Simulation summary

Crystal, Symmetry, Method, Remark, Alloy formation enthalpy from the I-4 parent compounds ScAl4P5 and ScAl4Sb5 [meV atom⁻¹]
tetragonal Al4PSb4Sc, I-4, HISS, doubtful: it includes the strain energy of another functional's geometry, 39.57